When a defect pair of a single vacancy and fluorine in an interstitial position (V_Si–F_i) in diamond cubic elemental silicon (Fd-3m) (charge -1, spin 1, about C3v symmetry, nucleus: Si with 4 Si at 2.35 to 2.36 Å, 3.89 Å from the atom with the most spin, mean of 3 alike) is calculated with PBEsol on HSE06 geometries, the atomic spin population (Voronoi partitioning) is 0.027 electrons.
We ran HSE on C on Si's site next to a vacancy of O in alpha-quartz SiO2 (P3221) (charge -1, spin 1/2, about C1 symmetry, nucleus: Si with 4 O at 1.60 to 1.64 Å, 2.78 Å from the atom with the most spin) and found that its atomic spin population (Voronoi partitioning) is 0.015 electrons, its site-projected net spin of s character (PAW sphere) is 0.006 electrons, its p contribution to the site's PAW-sphere spin magnetisation is 0.008 electrons and its atomic d spin population ρ_d (PAW sphere) is 0.002 electrons.